Calculated properties

At the RPBE on r2SCAN geometries level, Ni incorporated on the Mo sublattice (NiMo) in CMo2 (Pbcn) (chemical potentials bounded by the elemental phases or spontaneous vacancy formation, competing compounds not considered) (remark: not checked against measurements) shows an E_sol(Ni), Mo-rich, μ_Ni = E_bulk(Ni) of 1.09 eV and an E_sol(Ni), C-rich, μ_Ni = E_bulk(Ni) of 0.81 eV.
At the r2SCAN+rVV10 on rescaled r2SCAN geometries level, B at an interstitial site (B_i) in RhSi (Pnma) (most stable site, B taken from α-rhombohedral B) (remark: not checked against measurements) shows an E_sol (no ZPE) of 1.40 eV.